| crystal | space group | method | mean atomic volume [Å3/atom] |
|---|---|---|---|
| F1 Mg1 Nb1 O3 | C2/m, #12 | r2SCAN meta-GGA | 13.2 |